DFT results

crystal & space group & case & method & volume [A^3/atom] \\
\hline
ZnCdNi4O8 & F-43m & - & MACE-MPA-0 (machine-learned potential) & 10.8 \\
NbCoPb & F$\bar{4}$3m, cubic & +3% biaxial strain in the (110) plane & DFT (PBEsol) & 18.3 \\